- an O vacancy with added S near the interface of amorphous La2O3 on amorphous SiO2, 0.5 Å into the amorphous La2O3 from interface 1: TASK (remark: one site in one model; a metastable level in HSE06; the glass itself may hold the carrier; the same calculation in HSE06 missed its lab check) transition level above valence band of amorphous La2O3 (+1/0) 0.08 eV
- SiH3SiHSiH3 adsorbed on the Si-terminated TaSi2(10-12) surface pre-covered by 6.5 I nm⁻², slab area 1.53 × 10⁻¹⁴ cm² per cell: r2SCAN+rVV10//rev-vdW-DF2 (remark: the same calculation in rev-vdW-DF2 missed its lab check on clean surfaces; the surface itself rearranges; the layer rearranges into a higher form than its reference, and a lower one may exist; an adsorbate has partly split; an adsorbed state may be short-lived; the search may have missed a lower arrangement of the layer) change in adsorption energy from the clean surface (positive if weaker) 2.06 eV
- otherwise hydrogen-covered silicon (110) face, band of the Si-H stretch of SiH bonded to Ge and two Si (one mode per cell) beside the reacting site before the step Si2H6(g) → Si2H5* + H* (at two bonded surface atoms (bare Ge and bare Ge)), computational cell 1.3 nm² in area: r2SCAN+rVV10 harmonic wavenumber 2129 cm-1, anharmonic wavenumber (Morse estimate) 2048 cm-1, harmonic wavenumber with D in place of H 1531 cm-1
- cubic scandium oxide [No. 206], Al(Sc) defect, Sc site in a shell of 6 O, mean radius 2.12 Å, charge states 0 and -1 with net moments of 0 μB and 1 μB respectively: DFT-HSE06 (remark: such energies were too low in their lab check) vertical photoionization energy (electron release from charge -1) 1.41 eV, vertical emission energy if radiative (hole capture at charge -1) 4.30 eV
- amorphous In-Zn mixed oxide with a molar In-to-Zn ratio of 1:1, O atom (bonded to 2 In and 2 Zn; 2.57 Å from the defect) at interstitial H (charge -1; as H on metal; nearest metals In at 1.9 Å, In at 2.0 Å, In at 2.6 Å, In at 3.2 Å and In at 3.5 Å): DFT-r2SCAN (remark: not checked against measurements; a learned potential made the glass; usually not the lowest form at this charge; without the cell's charged background, about 0.2 eV higher per unit of positive charge; with the core hole its sign may differ) initial-state O 1s binding-energy shift (relative to its element's mean in the defect-free film) -0.43 eV, initial-state O 1s binding-energy shift (relative to the same atom without the defect) -0.28 eV
- Ta2O5 (amorphous), reaction Ta-O + H2S → Ta-SH + H-O of one molecule with one Ta-O bond, single 2.01 Å bond picked for low TS energy, attacked Ta 5-fold coordinated by O, leaving O 3-fold coordinated by Ta with its other bonds at 100° and 141° to this one: PBE0-D3(BJ) on r2SCAN+rVV10 geometries (remark: the same calculation in r2SCAN+rVV10 missed its lab check on reaction energies; a learned potential made the glass; the search is unsure in glasses with a metal; the attacked bond doesn't fully break; the product is barely a minimum) reaction energy (from the free gas and the empty glass, negative if favourable) 0.65 eV
- vacant O site near the boundary between non-crystalline ZrO2 and non-crystalline SiO2, with the Fermi level at the a-ZrO2 VBM and O2 molecules as reference state, 0.3 Å into a-SiO2 from interface 2, bonds to 1 silicon and 2 zirconium: DFT-r2SCAN (remark: one site in one model; not checked against measurements) formation energy (charge +1) 3.49 eV, formation energy (charge 0) 5.90 eV
- an N vacancy with added 2 H near the interface of Si3N4 on Si(001), 2.1 Å into the amorphous Si3N4 from interface 1: DFT-HSE06 (remark: one site in one model; one charge is only metastable; the passivant doesn't stay bonded at the defect; this method missed its lab check) transition level above valence band of Si (+2/+1) -0.79 eV
- WO3 (amorphous), one He atom: transition-state theory on rev-vdW-DF2 on r2SCAN+rVV10 geometries (remark: not checked against measurements; a learned potential made the glass; its cells are open ones, with large voids; may be far too high, as there is hardly a barrier; uncertain by an order of magnitude or more; a real film may be far more permeable; in some cells the top is approximate, as no saddle converged, or the barrier is only a lower bound for its path, or a lower path may be missing) log10 of the permeability in mol/(m s Pa) (dilute gas, 25 °C, median over 3 cells) -11.7, log10 of the permeability in mol/(m s Pa) (dilute gas, 200 °C, median over 3 cells) -11.8, log10 of the permeability in mol/(m s Pa) (dilute gas, 400 °C, median over 3 cells) -11.7
- orthorhombic zirconium disilicide (ZrSi2) [No. 63], antimony hopping between interstitial positions, c < a < b setting: DFT-r2SCAN Bader charge of Sb (in the lowest state) -0.56 e, magnetic moment of Sb (in the lowest state) 0 μB, relaxation volume (in the lowest state) 25.7 Å³, shortest Sb-Si distance (in the lowest state) 2.69 Å, shortest Sb-Zr distance (in the lowest state) 2.87 Å
- InP (110) surface, otherwise clean, reaction Ga(C2H5)2* → GaC2H5* + H* + C2H4(g) (β-hydride elimination; the group's β H atom goes to a surface In atom that is bonded to its site) at two bonded surface atoms (In-H and P-Ga(C2H5)2), slab model with a 1.47 nm² lateral cell: transition-state theory on r2SCAN+rVV10 (remark: not checked against measurements; the products lie above the transition state) log10 of the rate constant of crossing the barrier in s⁻¹ (from the start of the path, 400 °C) 0.9, log10 of the rate constant of crossing the barrier in s⁻¹ (from the start of the path, 550 °C) 3.2, log10 of the rate constant of crossing the barrier in s⁻¹ (from the start of the path, 700 °C) 4.7
- cubic ordered Ga0.25Al0.75P [No. 215], Rh(Ga) defect, chemically ordered alloy: r2SCAN with HSE06 band edges lowest stable charge -1 e
- TiN(111) capped by a complete NH layer occupying the next N layer's sites, reaction N-TiI3* + NH3 → N-TiI2(NH2)* + HI (co-reactant's ligand exchange; following N-H* + TiI4 → N-TiI3* + HI; the grafted Ti is bonded to one N and two NH of the surface), slab model with a 0.93 nm² lateral cell: transition-state theory on r2SCAN+rVV10 (remark: this method missed its lab check on barriers; a higher saddle may lie on the way; the products lie above the transition state; the reference surface isn't in its lowest form) log10 of the rate constant of crossing the barrier in s⁻¹ (from the adsorbed state, 300 °C) -2.1, log10 of the rate constant of crossing the barrier in s⁻¹ (from the adsorbed state, 400 °C) 0.0
- hydroxylated MgO(111), with 13.1 bridging OH per nm², recoil ejection of Mg from the surface, 22.13 eV primary knock-on atom Mg, 2.02 Å deeper than the outermost atom, 6 Mg–O bonds to the slab, directed along the normal toward vacuum, 0.91 nm² cell, 0 K, one simulation: r2SCAN molecular dynamics force pulling the Mg back (at 85.83 fs) 0.31 eV/Å
- cubic silicon carbide (SiC) [No. 216], V on Si's site at the perfect screw dislocation, Burgers vector 1/2⟨110⟩, line along ⟨110⟩, core structure: glide set, reconstructed with a double period, one defect per 12.3 Å of line: HSE06 on r2SCAN geometries (remark: not checked against measurements) most stable charge state (at the core, Fermi level at mid-gap) 0.00 e, most stable charge state (in the bulk, Fermi level at mid-gap) 1 e, transition level above the bulk valence band (+1/0, at the core) 0.84 eV, transition level above the bulk valence band (0/-1, at the core) 1.87 eV, transition level above the bulk valence band (+1/0, in the bulk) 1.16 eV, transition level above the bulk valence band (0/-1, in the bulk) 2.08 eV
- hexagonal lanthanum oxide [No. 164], V(O)-Ge(La) complex, charge +1, on the O site with 4 La at 2.37 to 2.45 Å, atom: O with 5 La at 2.41 to 2.77 Å, 3.5 Å from the defect: r2SCAN ΔSCF (remark: such values missed their lab check) core-level O 1s binding-energy shift (relative to the same site in the perfect crystal) -0.15 eV, core-level O 1s binding-energy shift (relative to the mean over O's sites in the perfect crystal) -0.42 eV, initial-state part of the O 1s shift (relative to the same site in the perfect crystal) -0.22 eV, final-state (screening) part of the O 1s shift (relative to the same site in the perfect crystal) 0.07 eV